{"formula": "CrIrNi", "sg": "P21/m", "case": "(010) face, 6.2 Å film", "xc": "r²SCAN", "electron work function [eV]": 5.26}
{"formula": "Y2GaTe", "sg": "R-3m", "case": "(11-20) surface, 10.1 Å film", "xc": "TM", "electron work function [eV]": 3.18}
{"formula": "Ru2Ir3Zn", "sg": "P4/mmm", "case": "(110) face, 11.5 Å film", "xc": "PBEsol", "electron work function [eV]": 5.25}
{"formula": "AgZn2Ga", "sg": "P4/mmm", "case": "(110) face, 9.6 Å film", "xc": "mBEEF", "remark": "doubtful", "electron work function [eV]": 4.37}
{"formula": "Sc2NiAl", "case": "slab cut parallel to the (110) plane, about 9 Å thick, with In for the outermost Al", "xc": "PBEsol", "electron work function [eV]": 3.86}
{"formula": "LaIn3Bi2", "sg": "C2/c", "case": "(001) surface, 4.6 Å film", "xc": "r2SCAN+SOC", "electron work function [eV]": 4.13}
{"formula": "ScCoP", "sg": "Pnma", "case": "(010) face, 5.6 Å film", "xc": "PBEsol", "electron work function [eV]": 3.96}
{"formula": "Sc4IrCu2Zn", "sg": "R-3m", "case": "(10-10) face, 5.3 Å film", "xc": "rev-vdW-DF2", "electron work function [eV]": 3.51}
{"formula": "Mg3La3Pd2In", "sg": "P-62m", "case": "(10-10) face, 6.5 Å film", "xc": "r2SCAN+SOC", "electron work function [eV]": 2.66}
{"formula": "Zr2RuZn", "sg": "P4/mmm", "case": "(110) face, 9.2 Å film", "xc": "TASK", "electron work function [eV]": 3.74}
{"formula": "Zr2NbSi2", "sg": "P4/mbm", "case": "(100) face, 10.3 Å film", "xc": "PBEsol", "electron work function [eV]": 3.81}
{"formula": "NbIr3", "sg": "P63/mmc", "case": "(10-10) face, 9.6 Å film", "xc": "rVV10+SOC", "electron work function [eV]": 4.90}
{"formula": "LaNiGe", "sg": "P63/mmc", "case": "(11-20) face, 4.1 Å film", "xc": "LDA", "electron work function [eV]": 3.81}
{"formula": "TaAgS2", "sg": "P63/mmc", "case": "(10-10) face, 5.7 Å film", "xc": "r2SCAN+D3(BJ)-ATM", "electron work function [eV]": 4.40}
{"formula": "Fe2Pt2Ni5", "sg": "C2/m", "case": "(100) face, 12.0 Å film", "xc": "vdW-DF-cx", "electron work function [eV]": 4.96}
{"formula": "MgTaGe", "case": "slab cut parallel to the (001) plane, about 14 Å thick (on the ordered crystal's own axes), with In for the outermost Mg", "xc": "r²SCAN", "electron work function [eV]": 4.55}
{"formula": "Zr6NbRh5", "sg": "Immm", "case": "(001) face, 20.6 Å film", "xc": "r2SCAN+SOC", "electron work function [eV]": 4.04}
{"formula": "Pt2PdCu3", "sg": "P4/mmm", "case": "(110) face, 7.7 Å film", "xc": "PBEsol", "electron work function [eV]": 5.30}
{"formula": "HfPtSe3Te", "sg": "C2/m", "case": "sheet, 2 layers", "xc": "r2SCAN+rVV10", "electron work function [eV]": 4.80}
{"formula": "Sc2HfZn6", "sg": "P6/mmm", "case": "(10-10) face, 19.3 Å film", "xc": "MS-PBEl", "electron work function [eV]": 4.06}
{"formula": "La3Au2Ag3", "sg": "P-62m", "case": "(10-10) surface, 19.3 Å film", "xc": "PBEsol", "electron work function [eV]": 3.14}
{"formula": "AgGa2Al3", "sg": "C2/m", "case": "(010) face, 13.0 Å film", "xc": "PBEsol", "electron work function [eV]": 4.20}
{"formula": "MgAg2Cu", "case": "slab cut parallel to the (100) plane, about 10 Å thick ({110} on the underlying tetragonal axes), with Pd for the outermost Ag", "xc": "HSE06", "remark": "doubtful: the k-mesh, or the interpolation on it, may be too coarse", "electron work function [eV]": 3.98}
{"formula": "Hf6GaP2", "sg": "P-62m", "case": "(10-10) surface, 12.3 Å film", "xc": "HISS", "electron work function [eV]": 3.71}